Simulation summary

| Crystal | Space group | System | Functional | Result |
|---|---|---|---|---|
| Ag2 Al1 Mg1 | Fm-3m | - | r²SCAN | density of electronic states g(E) within roughly 0.2 eV on either side of the Fermi level 0.194 states/eV per atom; average Fermi velocity 14.07 10⁵ m/s; polycrystalline shear modulus in the Voigt-Reuss-Hill approximation 37.77 GPa; isotropic Young's modulus in the Voigt–Reuss–Hill (VRH) scheme 99.70 GPa; C11 113.1 GPa; C12 81.81 GPa |
| C54 titanium disilicide | Fddd | +3% uniaxial strain parallel to [001] | MS2 | density of electronic states g(E) within roughly 0.2 eV on either side of the Fermi level 0.377 states/eV per atom |
| TiGeSi | Fdd2 | at 4.5 GPa | WC | density of electronic states g(E) within roughly 0.2 eV on either side of the Fermi level 0.365 states/eV per atom |
| C1 Mg1 Ni3 | Pm-3m | - | revTPSS | density of electronic states g(E) within roughly 0.2 eV on either side of the Fermi level 0.856 states/eV per atom |